Calculations on HgBO2 [C2/c] with r2SCAN+rVV10 yield a formation energy of -1.71 eV atom⁻¹.
With PBE, we obtain for NiS3 [P4/nmm] a formation energy of -0.08 eV atom⁻¹.
With r2SCAN+U+rVV10, we obtain for FeTiF8 [C2/m] a formation energy of -2.81 eV atom⁻¹.
With r2SCAN, we obtain for Mg3Co5B2 [Pbam] a formation energy of -0.04 eV atom⁻¹.
With r2SCAN, we obtain for NbFeP [Pnma] a formation energy of -0.79 eV atom⁻¹.
With r2SCAN, we obtain for LiMgPtP [F-43m] a formation energy of -0.61 eV atom⁻¹.
Calculations on URuGa5 [P4/mmm] with r2SCAN yield a formation energy of -0.44 eV atom⁻¹.
With r2SCAN, we obtain for Na2ZnH4 [Pmn2_1] a formation energy of -0.22 eV atom⁻¹.